LDA gives Ti incorporated on the Ge sublattice (Ti_{Ge}) in rutile germanium dioxide (1-in-8 replacement) (remark: doubtful: it includes the strain energy of another functional's geometry) a ΔE_sub of -4.5 eV.